DFT results

Formula  Space group  Functional  Formation energy [eV/atom]
SrIrCoSi2  I-4m2  GGA-PBEsol  -0.7